Calculated properties

With PBEsol, we obtain for Sr substituting for Ca in CaAu2Al (space group R-3m) (1 in 8) a substitutional energy of 0.1 eV.

With HSE06, we obtain for As substituting for Al (11-fold site) in delta-Pd2Al3 (space group P-3m1) (1 in 27) a substitutional energy of 1.2 eV.

Calculations on Sn substituting for Ti (site 1 of 4) in HfTi4NbN6 (space group P3m1) (1 in 16) with PBEsol yield a substitutional energy of 7.0 eV.

Calculations on Cu substituting for Ni in MgCeNi4 (space group F-43m) (1 in 32) with r²SCAN yield a substitutional energy of 0.3 eV.

Calculations on Se substituting for S (next to 1 Mo and 2 Re) in NbMo2ReS8 (space group Pmm2) (1 in 16) with r²SCAN (remark: doubtful: it includes the strain energy of another functional's geometry) yield a substitutional energy of 0.3 eV.

Calculations on a Ti atom occupying an In lattice site (3-fold site) in rhombohedral In3Se4 (space group R-3m, #166) (1 in every 12 substituted) with HSE06 (remark: doubtful: it includes the strain energy of another functional's geometry) yield a substitutional energy of -1.1 eV.

Calculations on an Au atom occupying a Pd lattice site in CsCl-type PdIn (1 in every 16 substituted) with PET-OMat-S (machine-learned potential) yield a substitutional energy of 0.8 eV.

Calculations on a Zn atom occupying a Ge lattice site (site 2 of 3) in orthorhombic Y2AgNi3Ge4 (space group C222, #21) (1 in every 12 substituted) with PBEsol yield a substitutional energy of 0.5 eV.

With HSE06, we obtain for Pd substituting for Pt in TaMoRu3Pt3 (space group P-6m2) (1 in 9) a substitutional energy of 0.6 eV.

Calculations on Se substituting for P in LaCo2SiP (space group I4mm) (1 in 5) with HSE06 (remark: doubtful) yield a substitutional energy of 0.5 eV.

With HSE06, we obtain for a Ru atom occupying a W lattice site in tetragonal barium tungstate (1 in every 8 substituted) (remark: doubtful: two programs disagree under PBEsol) a substitutional energy of 6.4 eV.

With r2SCAN+SOC, we obtain for a vanadium atom occupying a Ti lattice site (site 4 of 4) in monoclinic ordered Hf0.125Ti0.875N (space group C2/m, #12) (1 in every 21 substituted) (remark: doubtful: it includes the strain energy of another functional's geometry) a substitutional energy of 1.6 eV.

Calculations on a Sn atom occupying an In lattice site (site 2 of 3) in tetragonal In3P2As (space group P-4m2, #115) (1 in every 24 substituted) with HSE06 (remark: doubtful: it includes the strain energy of another functional's geometry) yield a substitutional energy of 1.4 eV.

With r2SCAN+D3(BJ), we obtain for Se substituting for S in MgHgZn2S4 (space group I-42m) (1 in 16) a substitutional energy of 0.4 eV.

Calculations on a La atom occupying a Ca lattice site in tetragonal CaGa4 (space group I4/mmm, #139) (1 in every 9 substituted) with HSE06 (remark: doubtful) yield a substitutional energy of -1.0 eV.

With SevenNet-l3i5+D3(BJ) (machine-learned potential), we obtain for an As atom occupying a S lattice site (site 2 of 5) in trigonal W2MoS5Te (space group P3m1, #156) (1 in every 20 substituted) a substitutional energy of 1.6 eV.

Calculations on Ni substituting for Ir (site 2 of 3) in MgLa2Ir4Si3 (space group C222) (1 in 12) with r²SCAN yield a substitutional energy of 1.2 eV.

With OFR2, we obtain for a W atom occupying a Si lattice site (site 1 of 3) in HP2-silicon disulfide (space group P2_1/c, #14) (1 in every 12 substituted) (remark: doubtful: it includes the strain energy of another functional's geometry) a substitutional energy of 2.2 eV.

Calculations on a Rh atom occupying a Co lattice site (next to 6 Co, 3 Cu and 3 Ni) in rhombohedral Co4NiCu (space group R3, #146) (1 in every 16 substituted) with MACE-MPA-0 (machine-learned potential) yield a substitutional energy of 0.1 eV.

Calculations on As substituting for Sn in AuCu5Sn6 (space group R-3) (1 in 12) with SevenNet-l3i5 (machine-learned potential) yield a substitutional energy of 0.2 eV.

Calculations on a W atom occupying a vanadium lattice site in trigonal Ti3VC2P2 (space group P3m1, #156) (1 in every 4 substituted) with SevenNet-l3i5 (machine-learned potential) yield a substitutional energy of 1.1 eV.

With WC, we obtain for a Cr atom occupying a Ta lattice site in orthorhombic tantalum pentoxide (Ta2O5) (space group Cmmm, #65) (1 in every 8 substituted) (remark: doubtful: it includes the strain energy of another functional's geometry) a substitutional energy of 4.8 eV.

With MACE-MPA-0 (machine-learned potential), we obtain for a Ru atom occupying a Co lattice site (next to 4 Co and 8 Fe) in tetragonal Fe4Co3Pd (space group I4/mmm, #139) (1 in every 12 substituted) (remark: doubtful: it relaxed to a cell whose proportions differ from the given one's by over 8%) a substitutional energy of 0.7 eV.

Calculations on Ni substituting for Co (12-fold site) in GdCo9Si2 (space group I41/amd) (1 in 18) with PET-OMat-S (machine-learned potential) yield a substitutional energy of -0.2 eV.